Computed values

[r2SCAN+rVV10] RuIr2Cu (space group P4/mmm): electronic DOS in a window of about ±0.2 eV centered on the Fermi energy = 0.765 states/eV per atom, ⟨vF⟩ = 5.088 10⁵ m/s